In3Sb5O12 (#217) was studied in r²SCAN, where its elastic constant C11 equals 146 GPa, its elastic constant C12 equals 47.4 GPa and its elastic constant C44 equals 29.1 GPa.
Within r²SCAN, SrLaAl3O7 (#35) is found to have an elastic constant C44 of 51.8 GPa, an elastic constant C55 of 46.1 GPa and an elastic constant C66 of 60.3 GPa.
Within r²SCAN, BiCuPdS3 (#19) is found to have an elastic constant C11 of 63.6 GPa, an elastic constant C12 of 45.7 GPa, an elastic constant C13 of 54.0 GPa, an elastic constant C22 of 93.4 GPa, an elastic constant C23 of 52.9 GPa and an elastic constant C33 of 102 GPa.
orthorhombic YFeO3 (#62) was studied in r2SCAN+U, where its elastic constant C11 equals 328 GPa, its elastic constant C12 equals 145 GPa, its elastic constant C13 equals 145 GPa, its elastic constant C22 equals 282 GPa, its elastic constant C23 equals 127 GPa and its elastic constant C33 equals 306 GPa.
Within r2SCAN+U, CuMnIrO6 (#15) is found to have an elastic constant C44 of 52.5 GPa, an elastic constant C55 of 56.5 GPa, an elastic constant C66 of 97.8 GPa, an elastic constant C15 of -6.7 GPa, an elastic constant C25 of 27.8 GPa and an elastic constant C35 of 18.0 GPa.
Within r2SCAN+rVV10, Sr3BiP (#221) is found to have an elastic constant C11 of 90.8 GPa, an elastic constant C12 of 5.6 GPa and an elastic constant C44 of 17.1 GPa.
Within r²SCAN, NdPt5 (P6/mmm) is found to have an elastic constant C11 of 297 GPa, an elastic constant C12 of 149 GPa, an elastic constant C13 of 138 GPa, an elastic constant C33 of 369 GPa and an elastic constant C44 of 73.4 GPa.
Within r²SCAN, Sc6SiTe2 (Pnma) is found to have an elastic constant C44 of 58.4 GPa, an elastic constant C55 of 50.7 GPa and an elastic constant C66 of 61.3 GPa.
Within r²SCAN, BaBi2Al2O7 (#155) is found to have an elastic constant C11 of 105 GPa, an elastic constant C12 of 58.2 GPa, an elastic constant C13 of 29.0 GPa, an elastic constant C33 of 82.6 GPa, an elastic constant C44 of 14.9 GPa and an elastic constant C14 of 3.5 GPa.
La2AuZn2 (#12) was studied in r²SCAN, where its elastic constant C46 equals 5.3 GPa.
Within r2SCAN+rVV10, C10H8N2O7P2Sn3 (P-1) is found to have an elastic constant C44 of 10.6 GPa, an elastic constant C55 of 9.8 GPa, an elastic constant C66 of 11.7 GPa, an elastic constant C14 of 0.6 GPa, an elastic constant C15 of 0.1 GPa and an elastic constant C16 of 0.0 GPa.
Within r2SCAN+rVV10, La6Ge2Te3Se (C2/m) is found to have an elastic constant C11 of 140 GPa, an elastic constant C12 of 19.7 GPa, an elastic constant C13 of 25.3 GPa, an elastic constant C22 of 107 GPa, an elastic constant C23 of 59.3 GPa and an elastic constant C33 of 98.7 GPa.
Within r²SCAN, La4Sb3O4 (Amm2) is found to have an elastic constant C11 of 158 GPa, an elastic constant C12 of 47.4 GPa, an elastic constant C13 of 39.7 GPa, an elastic constant C22 of 120 GPa, an elastic constant C23 of 53.6 GPa and an elastic constant C33 of 96.1 GPa.
Within r²SCAN, KEuSiS4 (#4) is found to have an elastic constant C11 of 61.2 GPa, an elastic constant C12 of 13.7 GPa, an elastic constant C13 of 11.2 GPa, an elastic constant C22 of 48.0 GPa, an elastic constant C23 of 10.1 GPa and an elastic constant C33 of 35.0 GPa.
Within r2SCAN+rVV10, C10H7BF2N2O2 (#2) is found to have an elastic constant C45 of -1.8 GPa, an elastic constant C46 of -1.8 GPa and an elastic constant C56 of -0.4 GPa.
Within r²SCAN, CaPd4Al6 (#187) is found to have an elastic constant C11 of 173 GPa, an elastic constant C12 of 96.7 GPa, an elastic constant C13 of 86.5 GPa, an elastic constant C33 of 185 GPa and an elastic constant C44 of 48.0 GPa.
Within r²SCAN, Ti4SnC3 (P63/mmc) is found to have an elastic constant C11 of 394 GPa, an elastic constant C12 of 95.8 GPa, an elastic constant C13 of 89.3 GPa, an elastic constant C33 of 342 GPa and an elastic constant C44 of 127 GPa.
SrPt2Si (#180) was studied in r²SCAN, where its elastic constant C11 equals 170 GPa, its elastic constant C12 equals 90.8 GPa, its elastic constant C13 equals 103 GPa, its elastic constant C33 equals 147 GPa and its elastic constant C44 equals 49.7 GPa.
Within r²SCAN, ScSe2 (#12) is found to have an elastic constant C44 of 22.9 GPa, an elastic constant C55 of 22.4 GPa, an elastic constant C66 of 24.7 GPa, an elastic constant C15 of 11.7 GPa, an elastic constant C25 of 0.9 GPa and an elastic constant C35 of -6.7 GPa.
Within r²SCAN, CuAu-type LiBi is found to have an elastic constant C11 of 82.6 GPa, an elastic constant C12 of 28.4 GPa, an elastic constant C13 of 21.2 GPa, an elastic constant C33 of 47.3 GPa, an elastic constant C44 of 6.2 GPa and an elastic constant C66 of 5.2 GPa.
Within r2SCAN+rVV10, SrZn3Sb3 (#148) is found to have an elastic constant C11 of 67.5 GPa, an elastic constant C12 of 31.8 GPa, an elastic constant C13 of 24.9 GPa, an elastic constant C33 of 48.7 GPa, an elastic constant C44 of 12.8 GPa and an elastic constant C14 of 0.9 GPa.
Within r²SCAN, Hf4AuGaN2 (P-6m2) is found to have an elastic constant C11 of 308 GPa, an elastic constant C12 of 99.7 GPa, an elastic constant C13 of 122 GPa, an elastic constant C33 of 313 GPa and an elastic constant C44 of 103 GPa.
Within r2SCAN+U+rVV10, Al2TiBr8 (#15) is found to have an elastic constant C44 of 7.2 GPa, an elastic constant C55 of 10.1 GPa, an elastic constant C66 of 6.6 GPa, an elastic constant C15 of -6.4 GPa, an elastic constant C25 of -1.0 GPa and an elastic constant C35 of -3.8 GPa.
Within r²SCAN, Ca2AgScSe4 (P2/m) is found to have an elastic constant C44 of 28.3 GPa, an elastic constant C55 of 29.3 GPa, an elastic constant C66 of 35.1 GPa, an elastic constant C15 of -7.0 GPa, an elastic constant C25 of 4.3 GPa and an elastic constant C35 of 0.7 GPa.
Within r²SCAN, YV2Ge2 (I4/mmm) is found to have an elastic constant C11 of 125 GPa, an elastic constant C12 of 95.6 GPa, an elastic constant C13 of 65.0 GPa, an elastic constant C33 of 246 GPa, an elastic constant C44 of 90.6 GPa and an elastic constant C66 of 88.7 GPa.
Within r²SCAN, Sc2IrCuAl4 (Amm2) is found to have an elastic constant C44 of 59.0 GPa, an elastic constant C55 of 76.8 GPa and an elastic constant C66 of 108 GPa.
Y6SbAs2Se3 (#12) was studied in r2SCAN+rVV10, where its elastic constant C46 equals -11.2 GPa.
Within r²SCAN, Ca2WN3 (#2) is found to have an elastic constant C24 of -2.4 GPa, an elastic constant C25 of -7.0 GPa, an elastic constant C26 of 4.9 GPa, an elastic constant C34 of 18.9 GPa, an elastic constant C35 of 19.7 GPa and an elastic constant C36 of 3.1 GPa.
Within r²SCAN, ScMnAl (Imma) is found to have an elastic constant C44 of 72.5 GPa, an elastic constant C55 of 70.3 GPa and an elastic constant C66 of 59.7 GPa.
Within r2SCAN+rVV10, C20H20Cl4I2N4 (#2) is found to have an elastic constant C11 of 16.0 GPa, an elastic constant C12 of 9.3 GPa, an elastic constant C13 of 7.7 GPa, an elastic constant C22 of 26.0 GPa, an elastic constant C23 of 14.2 GPa and an elastic constant C33 of 18.7 GPa.
Within r²SCAN, Pt4GaSn (#123) is found to have an elastic constant C11 of 212 GPa, an elastic constant C12 of 189 GPa, an elastic constant C13 of 151 GPa, an elastic constant C33 of 195 GPa, an elastic constant C44 of 44.0 GPa and an elastic constant C66 of 112 GPa.
CaMnRhGe2 (I-4m2) was studied in r²SCAN, where its elastic constant C11 equals 147 GPa, its elastic constant C12 equals 65.4 GPa, its elastic constant C13 equals 68.7 GPa, its elastic constant C33 equals 155 GPa, its elastic constant C44 equals 56.6 GPa and its elastic constant C66 equals 55.5 GPa.